{"compound": "w-aluminium nitride", "system": "Li replacing Al neighboring Ca replacing Al (LiAl–CaAl), charge -2, spin 1/2, about Cs symmetry, nucleus: Al with 4 N at 1.88 to 1.91 Å, 3.21 Å from the atom with the most spin", "method": "PBEsol on HSE06 geometries", "²⁷Al quadrupolar coupling constant [MHz]": 2.40, "∫(ρ↑ − ρ↓) dV over the atom's Voronoi cell [electrons]": -0.001}